Calculated properties

At the LAK level, YPb3 intermetallic (Pm-3m) (r2SCAN structure) shows an average Fermi velocity of 10.1 ×10⁵ m/s.
According to r2SCAN, H interstitial in low-density amorphous InGaZnO4 (5.53 g/cm³) (charge -1, with H bonded to In at 1.72 Å, and 2.46 Å from the nearest O) (remark: a learned potential made the glass; this method's wavenumbers just missed their lab check) has a highest harmonic vibrational frequency of H of 1786 1/cm and a net Bader charge of H of -0.32 e.